Simulation summary

rutile TiO2 with 1 Al for Ti and 1 Ta for Ti in 8 formula units (lowest arrangement found, (101) film clamped to the lattice of SnO2, space group P1, the ideal rutile cell's axes) was studied in DFT (LDA) (remark: not checked against measurements; for one orientation of the dopants), where its cell parameter a equals 4.709 Å, its cell length b equals 4.725 Å, its c-axis lattice constant equals 2.907 Å, its volume per f.u. equals 32.26 Å3 and its greatest deviation of any interaxial angle from 90° equals 4.0 deg.
Within rev-vdW-DF2, the reaction Mo((CH3)3CN)2(N(CH3)2)2(NH2)* → Mo((CH3)3CN)2(N(CH3)2)2* + NH2* on Mo/N-terminated β-Mo2N(001) (remark: this method missed its lab check) is found to have an energy barrier for the surface reaction from the adsorbed initial state of 0.40 eV.
Within LAK on r²SCAN geometries, an O atom (bonded to 3 In and 1 Ga; 2.72 Å from the defect) at interstitial H (charge -1; as H on metal; nearest metals In at 1.9 Å, In at 2.0 Å, In at 2.4 Å, Ga at 2.7 Å and Ga at 3.2 Å) in amorphous indium-gallium oxide (2:1 In:Ga) (remark: such values missed their lab check; a learned potential made the glass; usually not the lowest form at this charge) is found to have a ¹⁷O quadrupolar coupling constant C_Q of -3.26 MHz.
Within r²SCAN+rVV10, Be-doped, O-deficient tetragonal Hf₀.₅Zr₀.₅O₂ (P42/nmc) with Be on 3.12% of cation sites and compensating vacancies on 1.56% of O sites (film constrained in plane to the (001) net of the polar phase, biaxially strained by +2%, own lowest-energy orientation, alloy modeled by one Zr₁₆Hf₁₅BeO₆₃ SQS) (remark: the tetragonal cell is distorted, and is tetragonal only on average) is found to have a volume per cation of 34.51 Å3 and an average in-plane stress (positive = tensile, negative = compressive) of 6.5 GPa.
Within DFT-r2SCAN, an O atom (bonded to 2 In, 1 Ga and 1 Zn at 1.95 to 2.33 Å) in amorphous In-Ga-Zn oxide (In:Ga:Zn = 10:1:1) (defect-free, quenched sample 2) (remark: such values missed their lab check; a learned potential made the glass) is found to have a ¹⁷O quadrupolar coupling constant C_Q of 2.77 MHz and an asymmetry parameter of the nuclear quadrupole interaction of 0.45.
A surface Zr atom (bonded to 6 O and H, and to Si of the adsorbate; 1.3 Å below the adsorbate-free surface's top heavy atom) beside reacted Si2H6 (split into SiH3 (on O) and SiH3 (on Zr)) on clean monoclinic ZrO₂(1̄11) surface (surface coverage 0.75 nm⁻²) was studied in PBEsol ΔSCF on r²SCAN+rVV10 geometries (remark: its lab check passed, but had no case like this; other products may be lower; less sure, as electrons probably drifted into a level that the hole pulls down; less sure for a transition metal in a compound), where its zirconium 3d5/2 core-electron binding energy shift (ΔCEBE) from the same level in the substrate equals -0.05 eV.
The reaction NH2* + aniline → NHPh* + NH3 (surface group's replacement) on α-cristobalite SiO₂(101) functionalized with 4.9 NH₂ groups per square nanometer (cell area 1.63 nm²) was studied in r²SCAN+rVV10 (remark: the surface is metastable, as it has a lower form), where its ΔZPE (adsorbed reactants → transition state) equals -0.08 eV, its zero-point energy correction to the transition-state energy relative to the separated reactants equals -0.05 eV, its zero-point energy correction to the adsorption energy before reaction equals 0.03 eV and its zero-point contribution to the reaction energy, with reactants and products each at infinite separation equals -0.07 eV.
CH3C(O)NCH adsorbed on Ni(111) was studied in rev-vdW-DF2, where its net Bader charge of the adsorbate equals -0.65 e, its work function shift on adsorption at 1 adsorbate per 0.85 nm² equals -1.21 eV and its ω_max of the adsorbate (harmonic) equals 3069 cm^-1.
Within PBE0-D3(BJ)//ωB97X-D3(BJ), gaseous c-C4H2F4 (name: 3,3,4,4-tetrafluorocyclobutene) (remark: not checked against measurements) is found to have an adiabatic ionisation potential (AIP) for forming the rearranged cation of 10.23 eV and a vertical photodetachment energy of the anion of 0.95 eV.
the bond scission of adsorbed CCC(CH₃)CO that gives CCC(CH₂)CO* and H* on ruthenium (101̄5) was studied in RPBE//rev-vdW-DF2 (remark: not checked against measurements), where its energy of reaction with all species adsorbed separately equals 0.23 eV.
Within DFT-PBEsol, randomly placed Al atoms on Rh sites in Rh in Fm-3m (2.9 per 100 lattice sites) is found to have a density ρ of 12.4 g/cc and a (V − V_perfect)/V_perfect at equal number of lattice sites (uncertainty ≥ 0.5 pp) of 0.0 %.
The ligand transfer F* + NbCl5 → Cl* + NbFCl4, which hands Cl to a top Hf atom (originally bonded to 5 F and 3 O) on fluorinated (1̄11) surface of monoclinic HfO₂ with 18.3 F atoms per nm² (1.31 nm² supercell) was studied in RPBE//r²SCAN+rVV10 (remark: not checked against measurements; the product has a lower form; the starting site has a lower form; the surface is metastable, as it has a lower form), where its ΔE (separated reactants → separated products) equals -0.09 eV and its E_des of the gaseous product equals -0.34 eV.
Within DFT-HSE06, eta2-CuAl in C2/m (remark: not checked against measurements) is found to have a Sharvin conductance per unit area through the (111) plane of 0.634 ×10¹⁵ S/m² and a ⟨G/A⟩ in the ballistic limit, averaged over all plane normals of 0.614 ×10¹⁵ S/m².
Within rev-vdW-DF2//r²SCAN+rVV10, the reaction In* + 3 F* + 3 Al(CH3)3(g) → In vacancy + In(CH3)3(g) + 3 AlF(CH3)2(g) at a top In atom (originally bonded to 3 O and 3 F) on fluorinated (111) surface of cubic bixbyite In₂O₃, 3.4 F atoms/nm² (1.78 nm² supercell) (remark: r2SCAN+rVV10 missed its lab check on which materials etch) is found to have a ΔE_rxn per atom removed (overall reaction) of 1.77 eV.
dissociation of surface-bound cyclo[CH(SiI₂)CHCHCHCH] into cyclo[CH(SiI)CHCHCHCH]* and I* on TaSi₂(101̄2) terminated by Si was studied in r²SCAN+rVV10//rev-vdW-DF2 (remark: the same calculation in rev-vdW-DF2 missed its lab check; the surface itself rearranges), where its energy barrier for the surface reaction from the adsorbed initial state equals 0.15 eV.
Ir(CH₂CHCH₂)₃ dissociation into Ir(CH₂CHCH₂)₂ and CH₂CHCH₂ on the Si-terminated (011) surface of IrSi (lattice axes b < a < c) was studied in harmonic transition-state theory on RPBE//rev-vdW-DF2 (remark: the barrier may be far too high, as the path may not begin at the reactant's lowest pose; DFT didn't follow the whole path), where its log10 of the forward rate constant in s⁻¹ at 200 °C equals 1.8, its log10 of the forward rate constant in s⁻¹ at 300 °C equals 3.7, its log10 of the forward rate constant in s⁻¹ at 400 °C equals 5.1, its log10 kb (s⁻¹ per site, unit coverages) at 300 °C equals -7.5 and its log₁₀ of the surface reaction probability per collision from the gas phase at 300 °C equals -9.9.
Within ωB97M-V/C-PCM//B3LYP-D4, Si-C bond breaking by HF in the water-solvated Si(OH)₃-CH₃ cluster model of a low-permittivity organosilicate (plus 3 explicit H2O, etchant conc. 1 M, proceeding associatively) (remark: this method missed its lab check) is found to have a complexation free energy at 25 °C (reactant complex minus separated reactants) of 18.7 kJ/mol, a Gibbs free energy difference ΔG at 25 °C of transition state 1 (Si-F formation accompanied by H transfer) with respect to the sum of the isolated reactants of 77.7 kJ/mol, a free energy of the adduct intermediate relative to the isolated reactants at 25 °C of 70.7 kJ/mol, a ΔG‡ of TS2 for Si–C cleavage with 2 H transfers at 25 °C, measured from the separated reactants of 165.1 kJ/mol and a relative Gibbs energy of the post-reaction complex (25 °C, separated reactants as zero) of -89.1 kJ/mol.
Within rev-vdW-DF2, *H₂O + *Cl → *HCl + *OH on Mo(110) (remark: the saddle is mainly another motion than the bond's breaking) is found to have a d(O–H) at the transition state for the bond being cleaved of 2.77 Å, a d(H–Cl) at the transition state for the incipient bond of 1.32 Å, an absolute value of the transition-state imaginary frequency, frozen slab of 45 cm^-1, a q_ads(TS), net Bader charge of -0.67 e and a ΔZPE‡ (forward) of -0.10 eV.
rock-salt titanium mononitride was studied in DFT-r2SCAN (remark: not checked against measurements), where its Sharvin conductance per unit area through the (001) plane equals 1.13 ×10¹⁵ S/m², its Sharvin conductance per unit area through the (110) plane equals 1.26 ×10¹⁵ S/m², its Sharvin conductance per unit area through the (111) plane equals 1.32 ×10¹⁵ S/m² and its ⟨G/A⟩ in the ballistic limit, averaged over all plane normals equals 1.25 ×10¹⁵ S/m².
Within DFT-HSE06, the point defect La_Hf in HZO in Pc, no. 7 (polar orthorhombic phase, Hf and Zr in alternate (001) planes, charge 0, spin 1/2, about C1 symmetry, nucleus: Zr with 7 O at 2.03 to 2.27 Å, 2.27 Å from the atom with the most spin) (remark: a lower, rearranged state exists; the defect's images may have set the spin's place; the isotropic part lacks core polarization) is found to have a b(⁹¹Zr) (axial hf coupling, A∥ = a + 2b) of -0.57 MHz.
Within HSE06-D3//r²SCAN+rVV10, Mo(NMe2)4 adsorbed on hydroxylated anatase TiO2(001), with 4.7 terminal OH per nm² (molecularly adsorbed at 0.78 per nm²) (remark: not checked against measurements; the gap nearly closes, so it's sensitive to the cell and method; the real surface's reconstruction is left out) is found to have an Ead (negative values indicate attraction to the surface) of -1.17 eV.
Within r²SCAN+rVV10, atomic H adsorbed on bare Cu(100) (coverage 0.99 per nm²) (remark: this method missed its lab check) is found to have an Ead (negative values indicate attraction to the surface) of -2.65 eV and a ΔE_ads relative to ½ H₂(g) of -0.32 eV.
the aqueous oxidation of the Si-Si bond of SiH(GeH3)(SiH3)-SiH3 (a cluster model of SiGe) by HO2⁻ (extra explicit H2O: 3, etchant: 1 mol/L, reaction type: multistep oxidation) was studied in PBE0-D3(BJ)/SMD//B3LYP-D4 (remark: this method missed its lab check), where its ΔG‡ at 25 °C (maximum rise in G from the reactants or any prior minimum) equals 43.5 kJ/mol and its decadic logarithm of the Eyring–Polanyi rate per bond in s⁻¹ at 25 °C with etchant at 1 mol dm⁻³ equals 5.2.
Within LAK on r²SCAN geometries, an O atom (bonded to 4 In; 3.97 Å from the defect) at interstitial H (charge -1; as H on metal; nearest metals In at 1.9 Å, In at 1.9 Å, Zn at 2.7 Å, In at 3.2 Å and In at 3.3 Å) in In-Ga-Zn oxide (amorphous, 3:2:1 metal atomic ratio) (remark: such values missed their lab check; a learned potential made the glass; usually not the lowest form at this charge) is found to have a ¹⁷O quadrupolar coupling constant C_Q of -1.90 MHz.